Simulation summary

CoIr3Pt4Si4 (I-42m) / SOGGA11 / energy of formation: -0.43 eV/atom
Co4PdPt5Ni2 (P1) / SevenNet-l3i5 (machine-learned potential) / energy of formation: -0.01 eV/atom